First-principles data

Calculations on ordered Mg0.5Zn0.5Se (space group P3m1, #156) with MACE-MPA-0 (machine-learned potential) yield a min. optical phonon freq. at Γ (imag. as negative) of 51.83 cm⁻¹.
With PET-OMat-S (machine-learned potential), we obtain for V2TaSn (space group Cmcm, #63) a min. optical phonon freq. at Γ (imag. as negative) of 87.00 cm⁻¹.
With DFT (PBEsol), we obtain for ordered Ga0.2Al0.8N (space group Immm, #71) (at 9 GPa) a min. optical phonon freq. at Γ (imag. as negative) of 180.5 cm⁻¹, an average lattice thermal conductivity at 300 K of 38.55 W m-1 K-1 and a direction-averaged lattice contribution to the thermal conductivity at 300 K with every element isotopically pure of 38.83 W m-1 K-1.
Calculations on LaYRhNi (space group Amm2) with DFT (PBEsol) yield a min. optical phonon freq. at Γ (imag. as negative) of 79.57 cm⁻¹.
With PBEsol+D3(BJ), we obtain for Rb4HgP2 (space group R-3m) a min. optical phonon freq. at Γ (imag. as negative) of 44.31 cm⁻¹.
With HSE06+D3(BJ), we obtain for ordered Ta0.75Nb0.25Se2 (space group R-3m, #166) a min. optical phonon freq. at Γ (imag. as negative) of 89.77 cm⁻¹.
Calculations on Cs2SrSnTe4 (space group I-42m, #121) with HSE06 hybrid DFT yield a min. optical phonon freq. at Γ (imag. as negative) of 41.04 cm⁻¹.
Calculations on Nb3WO8 (space group Pm-3m, #221) (+0.8% uniaxial strain along [111]) with r2SCAN meta-GGA yield a min. optical phonon freq. at Γ (imag. as negative) of -154.1 cm⁻¹.
With SevenNet-l3i5 (machine-learned potential), we obtain for Tl3IBr2 (space group Immm, #71) a min. optical phonon freq. at Γ (imag. as negative) of 19.15 cm⁻¹.
With r²SCAN+D3(BJ), we obtain for Ti3S3Se2Te (space group R3, #146) a min. optical phonon freq. at Γ (imag. as negative) of 102.4 cm⁻¹.
With Stillinger-Weber (force field), we obtain for HgZnCdSe3 (space group Cc) a min. optical phonon freq. at Γ (imag. as negative) of 60.31 cm⁻¹.
Calculations on Fr2MoCuI6 (space group Fm-3m, #225) (at 0.5 GPa) with DFT (PBEsol) (remark: not the ground state) yield a min. optical phonon freq. at Γ (imag. as negative) of 16.36 cm⁻¹.